Calculated properties

Compound; Case; Functional; Remark; Result
SiO2 on 4H-SiC(1-100); "Si atom (bonded to 3 O at 1.59 to 1.91 Å and 1 C at 1.87 Å; 2.7 Å from the defect's centre; 0.7 Å into the amorphous SiO2 from the interface) at an O vacancy (charge +2; 0.3 Å into the amorphous SiO2 from the interface) in a stack"; PBEsol ΔSCF on HSE06 geometries; "atoms' shifts narrowly missed their lab check; one small model of the interface; the frozen core made Si's shifts 12% too large in test molecules; includes this model's interface dipole"; "Si 2p XPS peak shift toward higher binding energy relative to the mean line inside defect-free 4H-SiC 3.19 eV; Si 2p initial-state shift with respect to the average binding energy in the interior of the 4H-SiC without the defect 2.57 eV; core-hole screening component of the silicon 2p XPS shift from the mean peak position inside the 4H-SiC without the defect 0.62 eV"
alpha-cristobalite SiO2 (101) surface carrying 4.9 × 10¹⁴ single silanols/cm²; band of the antisymmetric C-H stretch of CH2 bonded to two C (2 modes per cell) at the reacting site after the step O-H* + SiMe3(NC4H8) → O-SiMe2(NC4H8)* + CH4, simulation cell of 1.6 nm²; DFT (PBEsol); "such values missed their lab check in r2SCAN+rVV10; the product may have lower forms"; harmonic freq. (intensity-weighted avg.) 3040 1/cm